| Compound | Space group | Theory | Remark | Static dielectric constant ε0 |
|---|---|---|---|---|
| Ca3Ge2O8Pb | No. 5 | r2SCAN meta-GGA | - | 15.3 |
| CdIn3P3Se3Zn2 | No. 8 | DFT (PBEsol) | doubtful | 13.3 |